Computed values

| Compound | Symmetry | System | Functional | Average distance between Ta and its 8 nearest neighbours [Å] |
|---|---|---|---|---|
| TaTiW2 | Pmma | 4 + 4 superlattice | r2SCAN | 2.788 |